Relaxed structures from a DFT study of these cases:
- B on C's site with added H near the interface of SiO2 on 4H-SiC(11-20)
- B on C's site near the interface of SiO2 on 4H-SiC(11-20)

They can include metastable forms and reference structures, such as a clean host or a free molecule. Learned potentials proposed many of the starting structures, and made any amorphous part.

A periodic cell (BC79H5O57Si106, charge -1, net moment 1 μB), relaxed in r2SCAN:
248
Lattice="10.6618 0 0 0 10.0772 0 0.455 0.5969 26.1351" pbc="T T T"
C 8.099 2.116 0.517
Si 2.802 0.158 0.617
C 2.82 2.08 0.579
C 6.415 9.522 0.614
Si 8.116 0.214 0.712
Si 4.567 5.191 0.715
C 4.549 7.08 0.654
C 10.047 7.224 0.736
Si 6.34 7.626 0.66
Si 1.015 2.635 0.764
Si 6.326 2.727 0.765
C 0.929 4.532 0.77
C 6.333 4.599 0.808
Si 9.917 5.354 0.78
C 1.083 9.516 0.751
Si 1.173 7.671 0.883
Si 9.016 2.731 2.135
Si 0.123 0.173 2.222
Si 5.444 0.151 2.161
Si 3.693 2.67 2.182
C 3.681 4.554 2.231
C 7.267 7.109 2.214
Si 3.716 7.714 2.246
Si 9.043 7.772 2.232
C 3.671 9.618 2.188
C 9.011 9.66 2.223
C 5.458 2.04 2.251
C 0.115 2.057 2.254
C 9.023 4.622 2.261
Si 1.907 5.163 2.284
Si 7.245 5.225 2.304
C 1.979 7.034 2.363
Si 2.797 0.168 3.745
C 2.789 2.06 3.731
C 8.129 2.089 3.713
C 6.353 9.617 3.719
Si 8.124 0.196 3.757
Si 1.008 2.681 3.791
Si 6.346 2.683 3.781
C 1.013 4.562 3.809
C 6.345 4.573 3.805
Si 4.573 5.2 3.778
Si 9.906 5.213 3.804
C 4.608 7.1 3.763
C 9.911 7.116 3.776
Si 1.032 7.72 3.82
Si 6.375 7.732 3.763
C 1.023 9.61 3.757
Si 0.129 0.168 5.308
Si 5.459 0.167 5.286
C 0.124 2.059 5.317
C 5.459 2.06 5.309
Si 3.68 2.684 5.29
Si 9.012 2.693 5.292
C 3.684 4.573 5.307
C 9.015 4.58 5.324
Si 1.909 5.203 5.337
Si 7.238 5.207 5.336
C 1.917 7.099 5.338
C 7.249 7.104 5.302
Si 3.695 7.723 5.301
Si 9.019 7.733 5.315
C 3.684 9.613 5.282
C 9.009 9.625 5.293
Si 2.794 0.167 6.835
Si 8.122 0.171 6.842
C 2.792 2.062 6.824
C 8.122 2.066 6.831
C 4.58 7.099 6.821
C 9.908 7.105 6.845
Si 6.353 7.725 6.843
C 1.015 9.615 6.843
C 6.346 9.614 6.826
Si 1.014 2.687 6.862
Si 6.345 2.686 6.857
C 1.02 4.574 6.864
C 6.35 4.575 6.86
Si 4.574 5.205 6.852
Si 9.907 5.208 6.863
Si 1.023 7.726 6.867
C 5.456 2.06 8.39
C 10.784 2.066 8.398
Si 3.678 2.687 8.374
Si 9.01 2.689 8.387
C 3.689 4.574 8.379
C 9.02 4.576 8.387
Si 1.913 5.205 8.409
Si 7.244 5.206 8.402
C 1.912 7.102 8.388
C 7.241 7.101 8.374
Si 3.69 7.72 8.363
Si 9.014 7.726 8.387
C 3.679 9.61 8.366
C 9.007 9.616 8.374
Si 5.455 10.241 8.383
Si 10.784 10.25 8.392
C 2.779 2.051 9.886
C 8.12 2.061 9.922
Si 6.342 2.684 9.945
C 1.035 4.58 9.944
C 6.361 4.573 9.933
Si 4.581 5.197 9.933
Si 9.921 5.206 9.927
C 4.579 7.094 9.867
C 9.909 7.101 9.907
Si 1.012 7.727 9.927
Si 6.354 7.716 9.924
C 1.003 9.62 9.924
C 6.341 9.608 9.918
Si 2.779 10.248 9.909
Si 8.118 10.241 9.923
Si 1.014 2.696 9.951
Si 3.668 2.656 11.425
C 3.706 4.507 11.434
C 1.893 7.114 11.44
C 7.282 7.095 11.444
Si 3.673 7.748 11.393
C 3.662 9.633 11.44
C 5.452 2.052 11.482
C 10.778 2.075 11.507
Si 9.009 2.687 11.466
C 9.036 4.574 11.453
Si 1.958 5.218 11.508
Si 7.254 5.197 11.478
Si 9.045 7.725 11.461
C 9.005 9.613 11.453
Si 5.438 10.242 11.465
Si 10.781 10.255 11.479
C 2.74 2.027 12.919
B 4.567 6.998 12.922
C 8.104 2.03 12.997
Si 6.35 2.663 13.046
C 6.41 4.522 13.029
C 1.071 4.61 13.045
Si 4.594 5.062 13.023
Si 9.953 5.223 12.971
H 3.341 6.242 13.027
C 9.949 7.107 13.005
Si 1.074 7.745 13.028
Si 6.379 7.731 12.974
C 0.993 9.621 13.021
C 6.304 9.634 13
Si 2.765 10.229 13.005
Si 8.082 10.216 12.992
Si 1.025 2.726 13.065
Si 8.982 2.732 14.445
Si 3.569 2.558 14.462
C 9.043 4.609 14.487
Si 7.284 5.289 14.507
C 7.265 7.151 14.529
Si 3.846 7.725 14.498
Si 9.021 7.691 14.536
C 8.985 9.547 14.469
C 3.703 9.56 14.54
Si 10.686 10.222 14.522
C 5.374 2.025 14.579
C 10.723 2.036 14.59
C 3.733 4.432 14.627
Si 2.031 5.344 14.558
C 2.038 7.249 14.594
Si 5.451 10.219 14.602
H 8.488 9.925 15.37
H 2.882 1.994 15.639
O 0.99 5.046 15.801
O 5.512 2.665 15.9
O 6.43 5 15.875
Si 10.052 5.31 15.905
O 9.721 6.92 15.86
O 4.74 7.319 15.865
O 0.518 9.507 15.909
O 3.01 9.541 15.858
O 6.228 9.472 15.852
O 8.461 2.341 15.973
O 0.35 2.421 16.003
Si 4.996 4.247 15.997
Si 6.299 7.821 15.998
Si 1.741 8.445 15.991
Si 9.698 2.808 16.941
O 9.636 4.426 17.223
O 4.367 4.588 17.442
O 1.631 7.642 17.387
O 6.975 7.493 17.452
O 9.68 2.067 18.35
Si 7.184 8.132 18.928
Si 4.562 4.269 18.994
Si 1.735 7.804 18.976
O 8.625 8.892 18.999
O 3.322 8.011 19.247
O 5.871 9.062 19.165
O 4.052 2.787 19.309
O 6.125 4.345 19.385
O 0.659 8.945 19.411
O 3.693 10.412 19.64
Si 9.318 2.121 19.914
O 3.732 5.291 19.907
O 1.393 6.482 19.863
Si 4.418 9.014 19.864
Si 9.849 9.226 20.025
O 1.723 2.019 20.242
O 7.765 2.453 20.166
O 7.217 7.094 20.167
Si 3.31 1.739 20.25
O 9.697 0.678 20.495
O 10.17 3.22 20.735
Si 6.88 3.699 20.661
Si 2.463 5.705 20.807
Si 0.992 2.988 21.309
O 7.754 4.861 21.347
O 1.738 4.412 21.433
O 9.728 8.405 21.404
O 4.617 8.646 21.427
Si 7.188 6.347 21.598
O 3.717 1.778 21.813
O 5.812 3.247 21.765
O 3.03 6.611 22.031
O 5.668 6.348 22.171
Si 4.424 7.363 22.39
Si 5.002 2.206 22.672
O 1.009 2.293 22.785
O 8.119 6.992 22.753
Si 8.99 8.348 22.828
O 5.903 0.919 22.986
O 7.989 9.572 23.138
Si 7.193 0.66 23.924
O 8.079 2.024 23.925
O 4.423 7.887 23.915
O 4.537 2.896 24.044
O 10.041 3.772 24.046
O 10.137 8.275 23.973
Si 0.858 3.128 24.16
O 2.224 4.016 24.336
O 7.591 4.559 24.431
Si 8.643 3.302 24.746
Si 3.637 3.665 25.123
Si 3.964 8.35 25.379
Si 10.302 8.98 25.41
O 6.473 10.473 25.38
O 4.315 5.096 25.526
Si 7.765 5.795 25.501
O 7.446 7.419 25.461
O 0.967 9.955 25.523
O 3.87 9.99 25.475
O 9.148 10.115 25.524
O 0.758 2.448 25.631
H 6.014 2.886 25.735
O 9.376 5.653 25.674
O 2.473 7.744 25.697
H 1.91 5.527 26.035

A periodic cell (BC79H5O57Si106, charge -1, net moment 1 μB), relaxed in r2SCAN:
248
Lattice="10.6618 0 0 0 10.0772 0 0.455 0.5969 26.1351" pbc="T T T"
C 8.1 2.121 0.516
Si 2.801 0.163 0.616
C 2.819 2.086 0.581
C 6.416 9.526 0.611
Si 8.116 0.218 0.71
Si 4.567 5.195 0.715
C 4.548 7.085 0.652
C 10.046 7.229 0.734
Si 6.34 7.63 0.659
C 1.082 9.522 0.749
Si 1.015 2.642 0.767
Si 6.326 2.732 0.765
C 0.929 4.538 0.771
C 6.333 4.604 0.808
Si 9.917 5.359 0.781
Si 1.171 7.677 0.883
Si 9.016 2.737 2.136
Si 0.123 0.179 2.221
Si 5.444 0.158 2.159
Si 3.693 2.677 2.183
C 3.681 4.56 2.232
C 7.266 7.115 2.214
Si 3.716 7.72 2.245
Si 9.043 7.778 2.231
C 3.671 9.624 2.186
C 9.011 9.666 2.221
C 5.458 2.046 2.251
C 0.115 2.063 2.256
C 9.023 4.628 2.261
Si 1.907 5.17 2.285
Si 7.245 5.231 2.305
C 1.979 7.04 2.362
Si 2.797 0.176 3.744
C 2.79 2.068 3.732
C 8.129 2.096 3.714
C 6.354 9.624 3.717
Si 8.124 0.203 3.756
Si 1.008 2.689 3.793
Si 6.346 2.69 3.782
C 1.012 4.57 3.811
C 6.345 4.58 3.805
Si 4.574 5.207 3.781
Si 9.905 5.22 3.805
C 4.608 7.107 3.762
C 9.911 7.123 3.775
Si 1.032 7.727 3.819
Si 6.375 7.739 3.762
C 1.024 9.617 3.755
Si 0.13 0.176 5.307
Si 5.461 0.175 5.285
C 0.124 2.067 5.319
C 5.46 2.068 5.31
Si 3.68 2.693 5.292
Si 9.012 2.702 5.293
C 3.684 4.582 5.311
C 9.014 4.588 5.325
Si 1.91 5.209 5.339
Si 7.236 5.216 5.336
C 1.918 7.106 5.337
C 7.249 7.112 5.301
Si 3.696 7.732 5.3
Si 9.019 7.741 5.314
C 3.685 9.621 5.28
C 9.01 9.633 5.292
Si 2.797 0.179 6.831
Si 8.124 0.18 6.841
C 2.792 2.073 6.826
C 8.122 2.075 6.832
C 4.581 7.109 6.819
C 9.909 7.114 6.844
Si 6.354 7.733 6.844
C 1.018 9.624 6.84
C 6.349 9.622 6.825
Si 1.015 2.696 6.862
Si 6.345 2.697 6.86
C 1.02 4.582 6.866
C 6.348 4.585 6.859
Si 4.573 5.215 6.862
Si 9.908 5.217 6.865
Si 1.024 7.734 6.864
C 5.455 2.068 8.391
C 10.785 2.073 8.399
Si 3.68 2.701 8.378
Si 9.008 2.7 8.389
C 3.69 4.586 8.397
C 9.019 4.586 8.389
Si 1.916 5.213 8.408
Si 7.241 5.208 8.402
C 1.915 7.11 8.383
C 7.243 7.107 8.376
Si 3.692 7.733 8.356
Si 9.015 7.734 8.386
C 3.682 9.623 8.359
C 9.011 9.624 8.374
Si 5.458 10.253 8.379
Si 10.787 10.257 8.389
C 2.78 2.063 9.89
C 8.125 2.069 9.927
Si 6.347 2.694 9.94
C 1.02 4.584 9.941
C 6.367 4.569 9.926
Si 9.907 5.216 9.93
C 4.578 7.114 9.857
C 9.921 7.111 9.904
Si 1.022 7.732 9.918
Si 6.361 7.732 9.927
C 1.013 9.626 9.921
C 6.349 9.623 9.917
Si 2.786 10.259 9.902
Si 8.128 10.253 9.924
Si 1.014 2.7 9.95
Si 4.599 5.218 9.972
Si 3.663 2.661 11.434
C 1.9 7.105 11.435
C 7.324 7.123 11.44
Si 3.663 7.764 11.376
C 3.667 9.642 11.431
C 5.45 2.064 11.484
C 10.782 2.085 11.513
Si 9.009 2.704 11.467
C 3.671 4.517 11.467
C 9.023 4.588 11.464
Si 1.931 5.207 11.482
Si 7.211 5.222 11.482
Si 9.071 7.74 11.457
C 9.025 9.629 11.452
Si 5.448 10.252 11.463
Si 10.794 10.263 11.474
H 5.248 6.25 11.913
B 4.702 6.999 12.81
C 2.741 2.016 12.927
C 8.109 2.048 13
Si 9.949 5.231 12.976
C 9.964 7.112 13.01
Si 1.084 7.731 13.01
Si 6.457 7.793 12.973
C 1.008 9.611 13.012
C 6.341 9.668 12.999
Si 2.775 10.22 12.992
Si 8.112 10.239 12.991
Si 1.031 2.724 13.068
Si 6.346 2.665 13.055
C 6.383 4.524 13.061
C 1.081 4.619 13.058
Si 4.568 5.054 13.051
Si 8.985 2.735 14.447
Si 3.888 7.639 14.389
Si 3.561 2.531 14.474
C 9.044 4.612 14.496
Si 7.281 5.29 14.513
C 2.086 7.186 14.538
C 7.299 7.155 14.533
Si 9.046 7.699 14.545
C 3.737 9.496 14.484
C 9.006 9.556 14.475
Si 10.715 10.212 14.518
C 5.364 2.013 14.588
C 10.729 2.032 14.597
C 3.693 4.414 14.649
Si 1.998 5.303 14.613
Si 5.464 10.204 14.592
H 8.51 9.936 15.375
H 2.876 1.951 15.645
O 0.969 5.038 15.849
O 4.763 7.246 15.768
O 3.077 9.463 15.815
O 5.494 2.668 15.904
O 6.421 5.005 15.881
Si 10.027 5.31 15.925
O 9.738 6.925 15.874
O 6.21 9.446 15.854
O 0.582 9.457 15.871
O 8.454 2.338 15.971
O 0.344 2.419 16.014
Si 4.986 4.251 16.005
Si 6.302 7.797 15.98
Si 1.803 8.39 15.952
Si 9.684 2.803 16.947
O 9.607 4.421 17.236
O 1.674 7.598 17.352
O 4.366 4.592 17.453
O 6.942 7.468 17.45
O 9.663 2.059 18.352
Si 1.745 7.776 18.945
Si 7.172 8.111 18.923
Si 4.571 4.26 19.003
O 8.618 8.861 18.985
O 3.325 8.007 19.232
O 5.871 9.056 19.165
O 4.035 2.786 19.312
O 6.137 4.313 19.381
O 0.648 8.903 19.367
O 3.698 10.407 19.635
O 1.41 6.456 19.837
Si 9.317 2.099 19.921
O 3.76 5.291 19.924
Si 4.417 9.007 19.86
Si 9.849 9.196 20.005
O 1.72 1.995 20.25
O 7.767 2.429 20.194
O 7.202 7.076 20.163
Si 3.308 1.728 20.254
O 9.706 0.65 20.475
O 10.171 3.198 20.739
Si 6.883 3.683 20.671
Si 2.473 5.693 20.803
Si 0.994 2.973 21.312
O 1.746 4.396 21.42
O 7.751 4.853 21.352
O 9.734 8.386 21.392
O 4.61 8.636 21.422
Si 7.182 6.339 21.601
O 3.718 1.766 21.816
O 5.803 3.245 21.769
O 3.022 6.606 22.03
O 5.663 6.342 22.178
Si 4.417 7.357 22.391
Si 5 2.199 22.677
O 8.114 6.995 22.748
O 1.013 2.289 22.792
Si 8.994 8.347 22.82
O 5.907 0.917 22.985
O 7.999 9.578 23.125
Si 7.2 0.66 23.921
O 8.08 2.028 23.923
O 4.416 7.889 23.913
O 4.532 2.891 24.047
O 10.041 3.774 24.043
O 10.138 8.279 23.968
Si 0.858 3.131 24.163
O 2.224 4.02 24.335
O 7.593 4.564 24.43
Si 8.644 3.306 24.745
Si 3.635 3.668 25.125
Si 3.962 8.355 25.379
Si 10.301 8.984 25.406
O 6.476 10.471 25.375
O 4.316 5.099 25.525
Si 7.766 5.799 25.501
O 7.447 7.423 25.46
O 0.966 9.961 25.521
O 3.869 9.995 25.473
O 9.146 10.119 25.519
O 0.757 2.454 25.634
H 6.016 2.889 25.734
O 9.376 5.656 25.674
O 2.471 7.749 25.697
H 1.911 5.531 26.036

A periodic cell (BC79H5O57Si106, charge -2), relaxed in r2SCAN:
248
Lattice="10.6618 0 0 0 10.0772 0 0.455 0.5969 26.1351" pbc="T T T"
C 8.108 2.118 0.514
Si 2.81 0.158 0.62
C 2.827 2.081 0.579
C 6.423 9.523 0.612
Si 8.124 0.214 0.713
Si 4.576 5.191 0.717
C 4.557 7.081 0.652
C 10.056 7.225 0.733
Si 6.349 7.627 0.66
Si 1.023 2.636 0.767
Si 6.334 2.728 0.764
C 0.938 4.533 0.768
C 6.342 4.601 0.803
Si 9.925 5.355 0.781
C 1.091 9.517 0.751
Si 1.181 7.673 0.886
Si 9.025 2.733 2.139
Si 0.132 0.174 2.225
Si 5.453 0.153 2.163
C 5.466 2.041 2.246
Si 3.701 2.672 2.186
C 3.69 4.555 2.23
C 7.276 7.11 2.209
Si 3.725 7.715 2.249
Si 9.052 7.773 2.234
C 3.679 9.62 2.186
C 9.02 9.661 2.22
C 0.123 2.058 2.253
C 9.032 4.624 2.257
Si 1.916 5.164 2.287
Si 7.253 5.226 2.303
C 1.988 7.035 2.362
Si 2.806 0.17 3.75
C 2.798 2.062 3.73
C 8.137 2.09 3.71
C 6.362 9.618 3.714
Si 8.132 0.197 3.76
Si 1.016 2.683 3.796
Si 6.354 2.684 3.782
C 1.023 4.564 3.808
C 6.355 4.574 3.795
Si 4.583 5.201 3.785
Si 9.916 5.215 3.806
C 4.618 7.102 3.762
C 9.921 7.117 3.773
Si 1.042 7.721 3.825
Si 6.385 7.734 3.764
C 1.032 9.611 3.755
Si 0.137 0.17 5.313
Si 5.468 0.168 5.288
C 0.133 2.061 5.317
C 5.467 2.06 5.302
Si 3.689 2.689 5.297
Si 9.021 2.696 5.296
C 3.695 4.577 5.309
C 9.025 4.583 5.319
Si 1.923 5.203 5.344
Si 7.245 5.208 5.331
C 1.927 7.101 5.337
C 7.259 7.105 5.295
Si 3.705 7.724 5.309
Si 9.028 7.734 5.318
C 3.692 9.615 5.28
C 9.017 9.627 5.29
Si 2.803 0.175 6.84
Si 8.129 0.173 6.846
C 2.801 2.068 6.824
C 8.129 2.067 6.827
C 6.358 4.576 6.837
C 4.588 7.102 6.821
C 9.919 7.107 6.841
Si 6.362 7.722 6.848
C 1.024 9.618 6.841
C 6.355 9.612 6.821
Si 1.026 2.692 6.868
Si 6.35 2.689 6.858
C 1.035 4.578 6.864
Si 4.58 5.205 6.879
Si 9.925 5.21 6.865
Si 1.033 7.727 6.874
C 5.458 2.05 8.375
C 10.793 2.066 8.396
Si 3.69 2.71 8.386
Si 9.019 2.693 8.391
C 3.71 4.588 8.41
C 9.038 4.579 8.374
Si 1.94 5.206 8.421
Si 7.26 5.191 8.38
C 1.92 7.105 8.389
C 7.252 7.096 8.368
Si 3.697 7.726 8.37
Si 9.021 7.724 8.39
C 3.683 9.616 8.361
C 9.017 9.615 8.371
Si 5.458 10.243 8.38
Si 10.793 10.25 8.396
C 6.413 4.504 9.847
C 2.783 2.055 9.886
C 8.137 2.052 9.919
Si 6.359 2.669 9.922
C 1.02 4.581 9.938
Si 9.902 5.21 9.939
C 4.584 7.126 9.861
C 9.923 7.107 9.905
Si 1.026 7.726 9.933
Si 6.364 7.731 9.928
C 1.012 9.622 9.927
C 6.351 9.623 9.912
Si 8.131 10.244 9.926
Si 2.79 10.251 9.915
Si 1.019 2.699 9.954
Si 4.679 5.237 10.055
Si 3.663 2.664 11.434
H 5.522 5.786 11.405
C 1.901 7.104 11.448
C 7.321 7.136 11.435
Si 3.692 7.732 11.427
C 3.664 9.633 11.443
C 5.452 2.062 11.471
C 10.778 2.089 11.511
Si 9.003 2.717 11.465
C 3.65 4.502 11.465
C 9.001 4.595 11.457
Si 1.93 5.206 11.485
Si 7.112 5.24 11.457
Si 9.062 7.738 11.46
C 9.021 9.626 11.453
Si 5.44 10.25 11.466
Si 10.788 10.266 11.482
C 2.734 2.024 12.924
B 4.64 7.041 12.923
C 8.103 2.044 12.994
Si 6.34 2.671 13.048
Si 4.605 5.135 12.99
Si 9.931 5.232 12.965
C 9.954 7.116 13.013
Si 1.077 7.736 13.024
Si 6.396 7.757 12.966
C 0.998 9.618 13.021
C 6.319 9.661 13.001
Si 2.769 10.227 13.006
Si 8.09 10.234 12.986
Si 1.027 2.736 13.066
C 6.393 4.51 13.078
C 1.07 4.631 13.062
Si 8.975 2.741 14.439
Si 3.853 7.697 14.448
Si 3.56 2.573 14.457
C 9.036 4.616 14.497
Si 7.272 5.298 14.513
C 7.28 7.162 14.536
Si 9.024 7.701 14.541
C 3.699 9.542 14.536
C 8.988 9.559 14.468
Si 10.691 10.221 14.518
C 5.357 2.028 14.577
C 10.718 2.04 14.591
C 3.696 4.455 14.623
Si 2 5.328 14.616
C 2.044 7.221 14.58
Si 5.442 10.219 14.597
H 8.487 9.939 15.365
H 2.878 2.001 15.635
O 5.498 2.702 15.884
O 0.966 5.044 15.852
O 6.413 5.039 15.896
Si 10.024 5.317 15.916
O 9.724 6.929 15.875
O 4.728 7.31 15.853
O 0.522 9.484 15.898
O 3.006 9.541 15.854
O 6.215 9.472 15.854
O 8.449 2.341 15.971
O 0.341 2.425 16.01
Si 4.975 4.284 15.975
Si 6.285 7.818 15.98
Si 1.757 8.432 15.969
Si 9.683 2.812 16.934
O 9.605 4.427 17.236
O 4.354 4.595 17.442
O 1.646 7.637 17.377
O 6.952 7.504 17.455
O 9.671 2.068 18.347
Si 7.176 8.144 18.918
Si 4.567 4.262 18.982
Si 1.742 7.8 18.96
O 8.622 8.898 18.997
O 5.871 9.086 19.179
O 4.093 2.765 19.301
O 3.331 7.997 19.251
O 6.127 4.356 19.386
O 0.663 8.939 19.403
O 3.659 10.399 19.651
Si 9.317 2.121 19.909
O 3.722 5.255 19.919
O 1.398 6.482 19.855
Si 4.413 9.016 19.864
Si 9.853 9.227 20.015
Si 3.319 1.744 20.245
O 1.738 2.055 20.236
O 7.766 2.455 20.175
O 7.211 7.111 20.165
O 9.706 0.68 20.489
O 10.168 3.218 20.736
Si 6.884 3.708 20.658
Si 2.461 5.705 20.806
Si 0.991 3.001 21.311
O 7.76 4.873 21.34
O 9.736 8.409 21.399
O 4.616 8.652 21.43
O 1.714 4.434 21.454
Si 7.191 6.358 21.59
O 3.729 1.784 21.808
O 5.821 3.26 21.772
O 3.035 6.614 22.027
O 5.672 6.353 22.17
Si 4.426 7.367 22.389
Si 5.011 2.213 22.671
O 8.123 7.001 22.747
O 1.017 2.295 22.782
Si 8.998 8.354 22.823
O 5.914 0.927 22.982
O 7.998 9.579 23.131
Si 7.203 0.666 23.922
O 8.09 2.029 23.921
O 4.426 7.888 23.914
O 4.542 2.895 24.044
O 10.051 3.773 24.044
O 10.143 8.281 23.969
Si 0.868 3.13 24.16
O 2.235 4.016 24.333
O 7.604 4.563 24.427
Si 8.654 3.305 24.748
Si 3.645 3.665 25.127
Si 3.972 8.351 25.382
Si 10.309 8.981 25.41
O 6.483 10.476 25.375
O 4.324 5.097 25.524
Si 7.774 5.797 25.5
O 7.454 7.421 25.456
O 0.973 9.958 25.521
O 3.877 9.991 25.474
O 9.154 10.116 25.52
O 0.768 2.45 25.629
H 6.025 2.89 25.73
O 9.385 5.656 25.671
O 2.479 7.747 25.695
H 1.92 5.528 26.035

A periodic cell (BC79H5O57Si106), relaxed in r2SCAN:
248
Lattice="10.6618 0 0 0 10.0772 0 0.455 0.5969 26.1351" pbc="T T T"
C 8.095 2.121 0.517
Si 2.796 0.164 0.615
C 2.815 2.086 0.581
C 6.411 9.527 0.61
Si 8.111 0.219 0.708
Si 4.563 5.196 0.713
C 4.544 7.085 0.654
C 10.042 7.23 0.736
Si 6.335 7.631 0.657
Si 1.011 2.642 0.764
Si 6.322 2.732 0.763
C 0.924 4.538 0.772
C 6.328 4.604 0.809
Si 9.912 5.361 0.778
C 1.078 9.522 0.751
Si 1.167 7.678 0.882
Si 9.012 2.737 2.131
Si 0.118 0.18 2.219
Si 5.44 0.158 2.156
Si 3.689 2.677 2.18
C 3.676 4.56 2.233
C 7.262 7.115 2.216
Si 3.711 7.72 2.243
Si 9.038 7.779 2.228
C 3.666 9.625 2.188
C 9.006 9.666 2.223
C 5.453 2.046 2.252
C 0.111 2.064 2.257
C 9.018 4.628 2.262
Si 1.903 5.17 2.282
Si 7.24 5.231 2.302
C 1.974 7.041 2.365
Si 2.792 0.175 3.741
C 2.785 2.067 3.734
C 8.125 2.096 3.715
C 6.349 9.624 3.719
Si 8.119 0.203 3.753
Si 1.004 2.688 3.789
Si 6.342 2.69 3.778
C 1.008 4.569 3.812
C 6.341 4.58 3.808
Si 4.569 5.207 3.776
Si 9.901 5.221 3.801
C 4.603 7.107 3.766
C 9.906 7.123 3.778
Si 1.027 7.727 3.816
Si 6.371 7.739 3.759
C 1.019 9.617 3.758
Si 0.125 0.176 5.303
Si 5.456 0.174 5.28
C 0.12 2.066 5.321
C 5.455 2.068 5.312
Si 3.676 2.691 5.287
Si 9.008 2.701 5.288
C 3.679 4.581 5.313
C 9.01 4.588 5.327
Si 1.904 5.21 5.334
Si 7.233 5.216 5.333
C 1.913 7.106 5.34
C 7.245 7.112 5.305
Si 3.691 7.731 5.297
Si 9.015 7.741 5.311
C 3.68 9.62 5.284
C 9.005 9.633 5.295
Si 2.791 0.175 6.829
Si 8.119 0.18 6.837
C 2.788 2.07 6.829
C 8.118 2.074 6.834
C 4.576 7.107 6.826
C 9.904 7.114 6.848
Si 6.349 7.734 6.839
C 1.012 9.623 6.844
C 6.343 9.623 6.828
Si 1.009 2.693 6.859
Si 6.341 2.694 6.854
C 1.014 4.582 6.868
C 6.345 4.583 6.866
Si 4.57 5.213 6.851
Si 9.9 5.217 6.859
Si 1.019 7.734 6.861
C 5.453 2.071 8.396
C 10.779 2.072 8.402
Si 3.674 2.693 8.372
Si 9.005 2.697 8.384
C 3.682 4.581 8.391
C 9.011 4.585 8.392
Si 1.906 5.214 8.402
Si 7.235 5.216 8.399
C 1.911 7.11 8.389
C 7.237 7.111 8.38
Si 3.688 7.73 8.357
Si 9.011 7.736 8.382
C 3.678 9.62 8.367
C 9.005 9.625 8.377
Si 5.454 10.252 8.376
Si 10.781 10.256 8.385
C 2.776 2.065 9.895
C 8.116 2.072 9.928
Si 1.006 2.697 9.948
Si 6.338 2.694 9.944
C 1.018 4.582 9.942
C 6.352 4.586 9.946
Si 4.569 5.208 9.935
Si 9.908 5.216 9.922
C 4.577 7.106 9.876
C 9.91 7.109 9.908
Si 1.011 7.735 9.916
Si 6.359 7.735 9.921
C 1.005 9.627 9.924
C 6.342 9.623 9.92
Si 2.779 10.259 9.9
Si 8.121 10.253 9.92
Si 3.655 2.663 11.437
C 1.886 7.108 11.439
Si 3.641 7.757 11.375
C 3.661 9.636 11.432
C 5.441 2.068 11.488
C 10.776 2.083 11.516
Si 9.006 2.695 11.466
C 3.674 4.536 11.468
C 9.034 4.582 11.464
Si 1.917 5.213 11.48
Si 7.26 5.203 11.48
C 7.302 7.121 11.454
Si 9.065 7.74 11.458
C 9.013 9.628 11.456
Si 5.438 10.257 11.456
Si 10.788 10.26 11.476
H 5.422 6.418 12.224
B 4.646 7.02 12.849
C 2.735 2.02 12.93
C 8.097 2.053 13.001
C 6.367 4.541 13.045
Si 9.947 5.233 12.984
C 9.956 7.114 13.015
Si 1.078 7.737 13.017
Si 6.451 7.813 12.995
C 1.001 9.614 13.017
C 6.326 9.674 12.999
Si 2.769 10.218 12.991
Si 8.105 10.244 12.993
Si 1.02 2.722 13.072
Si 6.335 2.669 13.054
C 1.077 4.62 13.059
Si 4.54 5.045 13.063
Si 3.553 2.54 14.476
Si 8.976 2.736 14.453
C 9.03 4.615 14.493
Si 7.274 5.296 14.512
C 2.084 7.188 14.547
C 7.28 7.162 14.535
Si 3.888 7.64 14.458
Si 9.037 7.703 14.549
C 3.737 9.494 14.483
C 8.996 9.559 14.477
Si 10.705 10.217 14.522
C 5.356 2.023 14.591
C 10.719 2.036 14.6
C 3.687 4.433 14.648
Si 1.979 5.309 14.621
Si 5.457 10.213 14.601
H 8.502 9.941 15.379
H 2.864 1.981 15.654
O 0.949 5.041 15.849
O 4.767 7.255 15.815
O 3.068 9.456 15.808
O 5.475 2.672 15.907
O 6.417 5.001 15.872
Si 10.007 5.31 15.935
O 9.72 6.926 15.873
O 0.57 9.463 15.874
O 6.21 9.457 15.856
O 8.441 2.337 15.97
O 0.33 2.424 16.014
Si 4.981 4.258 16.021
Si 6.309 7.811 16.009
Si 1.784 8.393 15.968
Si 9.669 2.797 16.957
O 9.585 4.418 17.236
O 1.658 7.597 17.358
O 4.355 4.602 17.455
O 6.968 7.474 17.456
O 9.655 2.051 18.355
Si 7.178 8.118 18.941
Si 4.561 4.267 19.014
Si 1.739 7.781 18.957
O 8.619 8.873 18.992
O 3.32 8.017 19.218
O 5.866 9.051 19.154
O 4.013 2.796 19.307
O 6.13 4.311 19.373
O 0.645 8.911 19.367
O 3.705 10.416 19.626
O 1.406 6.461 19.843
Si 9.312 2.101 19.93
O 3.757 5.308 19.924
Si 4.413 9.011 19.859
Si 9.849 9.203 20.017
O 1.71 1.988 20.249
O 7.761 2.43 20.189
O 7.205 7.078 20.17
Si 3.3 1.729 20.254
O 9.705 0.655 20.486
O 10.169 3.206 20.734
Si 6.876 3.684 20.669
Si 2.468 5.696 20.811
Si 0.99 2.972 21.312
O 1.748 4.393 21.416
O 7.744 4.852 21.35
O 9.733 8.385 21.396
O 4.606 8.636 21.417
Si 7.18 6.337 21.609
O 3.71 1.765 21.814
O 5.791 3.245 21.76
O 3.017 6.61 22.036
O 5.659 6.344 22.179
Si 4.414 7.36 22.393
Si 4.993 2.199 22.675
O 1.005 2.29 22.791
O 8.115 6.99 22.754
Si 8.991 8.345 22.824
O 5.902 0.917 22.981
O 7.995 9.575 23.127
Si 7.194 0.659 23.918
O 8.075 2.026 23.923
O 4.415 7.894 23.913
O 4.53 2.892 24.045
O 10.037 3.776 24.044
O 10.136 8.277 23.971
Si 0.852 3.131 24.162
O 2.219 4.019 24.337
O 7.585 4.563 24.431
Si 8.639 3.305 24.742
Si 3.632 3.668 25.122
Si 3.958 8.357 25.378
Si 10.298 8.984 25.406
O 6.472 10.472 25.375
O 4.311 5.098 25.526
Si 7.761 5.799 25.499
O 7.442 7.423 25.461
O 0.964 9.96 25.524
O 3.866 9.996 25.476
O 9.143 10.119 25.522
O 0.751 2.454 25.635
H 6.007 2.886 25.736
O 9.371 5.657 25.675
O 2.468 7.749 25.699
H 1.906 5.532 26.036
